{"formula": "orthorhombic Fe₅Ir₇B₃", "sg": "Pmma", "xc": "DFT (PBE)", "lattice constant a [Å]": 11.25, "lattice constant b [Å]": 2.810, "lattice constant c [Å]": 11.70}
{"formula": "trigonal Ti₄In₂CN", "sg": "P3̄m1", "xc": "DFT (PBEsol)", "lattice constant a [Å]": 3.094, "lattice constant c [Å]": 13.88, "density [g/cm³]": 6.454, "mean distance to the nearest neighbour [Å]": 2.311, "shortest distance from In to its first shell of neighbours [Å]": 2.972, "longest distance from In to its first shell of neighbours [Å]": 3.094}
{"formula": "tetragonal Y₂Hf₂O₅Se₂", "sg": "I4/mmm", "case": "at 4 GPa", "xc": "DFT (r2SCAN)", "lattice constant a [Å]": 3.903, "lattice constant c [Å]": 24.02, "density [g/cm³]": 7.015, "mean distance to the nearest neighbour [Å]": 2.244}
{"formula": "orthorhombic CrMnS₄", "sg": "Cmmm", "xc": "DFT (PBE)", "remark": "not the ground state", "lattice constant a [Å]": 7.731, "lattice constant b [Å]": 7.803, "lattice constant c [Å]": 3.470, "density [g/cm³]": 3.731, "mean distance to the nearest neighbour [Å]": 2.305}
{"formula": "orthorhombic Mn₂Fe₃Ni₇", "sg": "Fmmm", "xc": "DFT (PBEsol)", "lattice constant a [Å]": 4.964, "lattice constant b [Å]": 6.999, "lattice constant c [Å]": 15.00, "density [g/cm³]": 8.774, "mean distance to the nearest neighbour [Å]": 2.464}
{"formula": "monoclinic HfVS₄", "sg": "C2/m", "case": "no spin", "xc": "PBE+D3(BJ)", "lattice constant a [Å]": 12.67, "lattice constant b [Å]": 3.374, "lattice constant c [Å]": 5.877, "density [g/cm³]": 5.300, "mean distance to the nearest neighbour [Å]": 2.402}
{"formula": "tetragonal Pb₂RuTaO₆", "sg": "P4/mmm", "case": "+1% uniaxial strain along [001]", "xc": "DFT (PBEsol)", "lattice constant a [Å]": 3.994, "lattice constant c [Å]": 8.037, "density [g/cm³]": 10.26, "mean distance to the nearest neighbour [Å]": 2.125, "shortest distance from O to its first shell of neighbours [Å]": 1.979, "longest distance from O to its first shell of neighbours [Å]": 2.039}
{"formula": "hexagonal caesium platinide", "sg": "P6₃/mmc", "xc": "DFT (PBEsol)", "remark": "doubtful", "lattice constant a [Å]": 5.664, "lattice constant c [Å]": 7.701, "mean distance to the nearest neighbour [Å]": 3.445}
{"formula": "fluorite-type Al₂Cu", "sg": "Fm3̄m", "xc": "DFT (r2SCAN)", "lattice constant a [Å]": 5.732, "density [g/cm³]": 4.145, "mean distance to the nearest neighbour [Å]": 2.482, "shortest distance from Al to its first shell of neighbours [Å]": 2.482, "longest distance from Al to its first shell of neighbours [Å]": 2.482, "lab value": "Al2Cu (I4/mcm): density = 4.35 g/cm³"}
{"formula": "bct indium metal", "case": "at 8 GPa", "xc": "DFT (PBE)", "lattice constant a [Å]": 3.186, "lattice constant c [Å]": 4.638, "density [g/cm³]": 8.099, "mean distance to the nearest neighbour [Å]": 3.186, "shortest distance from In to its first shell of neighbours [Å]": 3.186, "longest distance from In to its first shell of neighbours [Å]": 3.233, "lab value": "In (face-centred tetragonal, I4/mmm) at ambient pressure: density = 7.31 g/cm³ (293 K); In (tetragonal, I4/mmm) at ambient pressure: a = 3.253 Å"}
{"formula": "orthorhombic Ba₂InNiO₅", "sg": "Fmmm", "xc": "PBE+U", "lattice constant a [Å]": 7.947, "lattice constant b [Å]": 7.997, "lattice constant c [Å]": 18.14}
{"formula": "Ga5P3As2", "sg": "R3m", "case": "+1.2% biaxial strain in the (0001) plane", "xc": "DFT (PBE)", "lattice constant a [Å]": 4.007, "lattice constant c [Å]": 48.28, "density [g/cm³]": 4.388, "mean distance to the nearest neighbour [Å]": 2.412, "shortest distance from P to its first shell of neighbours [Å]": 2.386, "longest distance from P to its first shell of neighbours [Å]": 2.434}
{"formula": "tetragonal KSrI₃", "sg": "P4/mbm", "xc": "DFT (r2SCAN)", "lattice constant a [Å]": 8.726, "lattice constant c [Å]": 6.423, "density [g/cm³]": 3.446, "mean distance to the nearest neighbour [Å]": 3.348}
{"formula": "rhombohedral Mg₂EuPd₉", "sg": "R3̄m", "xc": "PBE+U", "lattice constant a [Å]": 5.337, "lattice constant c [Å]": 26.31}
{"formula": "monoclinic PtNi₃SiGe₃", "sg": "Pm", "case": "-1.2% biaxial strain in the (001) plane", "xc": "DFT (PBEsol)", "lattice constant a [Å]": 5.277, "lattice constant b [Å]": 3.447, "lattice constant c [Å]": 5.929, "density [g/cm³]": 9.502, "mean distance to the nearest neighbour [Å]": 2.340, "shortest distance from Pt to its first shell of neighbours [Å]": 2.343}
{"formula": "hexagonal Ge₃Si₃N₈", "sg": "P6̄", "xc": "DFT (PBE)", "lattice constant a [Å]": 7.886, "lattice constant c [Å]": 3.015, "density [g/cm³]": 4.236, "mean distance to the nearest neighbour [Å]": 1.775, "shortest distance from N to its first shell of neighbours [Å]": 1.742, "longest distance from N to its first shell of neighbours [Å]": 1.869}